NbTa5C6 (P-3m1) by DFT (PBEsol) -> density of states within about 0.4 eV of the Fermi energy 0.320 states/eV per atom